Computed values

V<sub>2</sub>(SO<sub>4</sub>)<sub>3</sub> (C2/c) was studied in HSE06, where its max. abs. magnetic moment per V atom (within atomic spheres) equals 1.54 μB.